The (101̄3) face of LaAuGe in No. 186 was studied in r²SCAN, where its specific surface energy equals 1.12 J/m^2.